DFT (PBE) predicts that PdCoIr2Si8 (Cmmm) (remark: doubtful: it includes the strain energy of another functional's geometry) has a formation energy referenced to the Cmmm phases of PdCo3Si8 and PdIr3Si8 of 8.421 meV per atom.